Computed values

Nd4Sb3 (I-43d) | r2SCAN+rVV10 | incompressibility: 66 GPa
KNaCu2O4 (#59) | r2SCAN+rVV10 | incompressibility: 49 GPa
RbNaCO3 (#194) | r²SCAN | incompressibility: 43 GPa
Sc3CoC4 (#71) | r²SCAN | incompressibility: 192 GPa